DFT results

TASK gives interstitial H near the GeO2/Ge(001) interface (0.1 Å into the Ge from interface 2, bonded to 1 O at charge +1, bonded to 1 O at charge -1) (remark: one site in one model; shallow levels aren't counted; the H stays a proton, with its electrons on the stack's own atoms) a stable charge with the Fermi level at the VBM of Ge of 1 e and a stable charge with the Fermi level at the CBM of Ge of -1 e.
HISS predicts that a Si vacancy near the interface of pseudomorphic Ge on Si(001) (4.8 Å into the Si from interface 1, at a site bonded to 4 Si) (remark: one site in one model; shallow levels aren't counted) has a stable charge with the Fermi level at the VBM of Ge of -1 e and a stable charge with the Fermi level at the CBM of Ge of -2 e.
TASK gives the Al2O3/Ge(001) interface with Sb substituting the Ge of a dangling bond backed by two Ge and one O (0.8 Å into the Ge from interface 1, the upper (001) face of Ge against Al2O3) (remark: one site in one model; shallow levels aren't counted) a stable charge with the Fermi level at the VBM of Ge of 0.00 e and a stable charge with the Fermi level at the CBM of Ge of -2 e.
DFT-r2SCAN predicts that interstitial H near the SiO2/Ge(001) interface (2.4 Å into the amorphous SiO2 from interface 2, bonded to 1 O at charge +1, bonded to 1 H at charge -1) (remark: one site in one model; shallow levels aren't counted; the defect moves or rebonds away from this site; its depth differs with its charge) has a stable charge with the Fermi level at the VBM of Ge of 1 e and a stable charge with the Fermi level at the CBM of Ge of -1 e.